DFT results

## monoclinic Ba1 Br6 K2 Rb3 in C2/m, monoclinic
r²SCAN+rVV10 results
E_form: -1.92 eV atom⁻¹

## orthorhombic Rh4 Sc5 Si6 in Immm, orthorhombic
r2SCAN meta-GGA results
E_form: -1.07 eV atom⁻¹

## tetragonal Au1 In2 Mg5 Pd2 in P4/mbm, tetragonal
r2SCAN meta-GGA results
E_form: -0.42 eV atom⁻¹

## monoclinic B1 Bi1 F10 Sr1 in P2₁/c, monoclinic
r2SCAN meta-GGA results
E_form: -2.92 eV atom⁻¹

## monoclinic Ca3 Ce1 O12 Ti4 in Pm, monoclinic
r²SCAN+U results
E_form: -3.49 eV atom⁻¹

## rhombohedral K1 Pt2 Te3 in R3̄m, rhombohedral
r²SCAN+rVV10 results
E_form: -0.64 eV atom⁻¹

## Zr3Au2Zn in P4/mmm
r2SCAN meta-GGA results
E_form: -0.44 eV atom⁻¹

## orthorhombic Ge1 Pt2 Rh1 in Fmmm, orthorhombic
r2SCAN meta-GGA results
E_form: -0.34 eV atom⁻¹

## K2ZrI4Cl2 in C2/m
r²SCAN+rVV10 results
E_form: -1.67 eV atom⁻¹

## triclinic Ga2 Mg13 in P1̄, triclinic
r2SCAN meta-GGA results
E_form: -0.01 eV atom⁻¹

## orthorhombic Co1 Mn3 P2 in Pmc2₁, orthorhombic
r2SCAN meta-GGA results
E_form: -0.58 eV atom⁻¹

## orthorhombic Ag4 In5 Sr2 in Fmmm, orthorhombic
r2SCAN meta-GGA results
E_form: -0.28 eV atom⁻¹

## monoclinic Br4 F2 Pu1 Rb2 in C2/m, monoclinic
r²SCAN+rVV10 results
E_form: -2.41 eV atom⁻¹

## hexagonal Co3 Si1 Ti2 in P6₃/mmc, hexagonal
r2SCAN meta-GGA results
E_form: -0.50 eV atom⁻¹

## triclinic C₁₆H₁₈ClNO₂S in P1̄, triclinic
r²SCAN+rVV10 results
E_form: -0.12 eV atom⁻¹

## CaY2Sn2 in P4/mbm
r2SCAN meta-GGA results
E_form: -0.76 eV atom⁻¹

## hexagonal Mo2 Ni3 P1 in P6₃/mmc, hexagonal
r2SCAN meta-GGA results
E_form: -0.32 eV atom⁻¹

## NiAl6 in Cmcm
r2SCAN meta-GGA results
E_form: -0.15 eV atom⁻¹

## monoclinic Fe4 Ir1 Ni1 in P2₁/m, monoclinic
r2SCAN meta-GGA results
E_form: -0.05 eV atom⁻¹

## monoclinic C₁₁H₁₆O₂S₅ in P2₁, monoclinic
r²SCAN+rVV10 results
E_form: -0.13 eV atom⁻¹

## tetragonal Hf4 In3 Ti1 in P4/mmm, tetragonal
r2SCAN meta-GGA results
E_form: -0.19 eV atom⁻¹

## rhombohedral Ir2 Pd1 Rh1 in R3̄m, rhombohedral
r2SCAN meta-GGA results
E_form: 0.05 eV atom⁻¹

## monoclinic Ba1 F8 In1 Na2 in P2/m, monoclinic
r2SCAN meta-GGA results
E_form: -2.93 eV atom⁻¹

## orthorhombic Mg2 Nb1 Rh2 in Cmmm, orthorhombic
r2SCAN meta-GGA results
E_form: -0.41 eV atom⁻¹